crystal & space group & system & method & result \\
\hline
Zn₃SSe₂ & P6₃mc, #186 & I_Se center (site 1 of 2), 25% I & HSEsol & computed max. energy gap near E_F 1.196 eV; computed highest occupied to lowest unoccupied eigenvalue gap 0.000 eV \\
Bi₂Te₂Se & R3̄m, #166 & ultrathin sheet, 1 layer & LDA & IP 5.42 eV \\
tantalum ditelluride & P6₃/mmc, #194 & ultrathin sheet, 2 layers & rSCAN & work function 5.11 eV \\
NbTi₃O₈ & Cmmm, #65 & neutral Va_Ti center (site 2 of 2), 24-atom cell, from the pure elements & PET-MAD-S 1.6 (machine-learned potential) & energy of formation 10.20 eV \\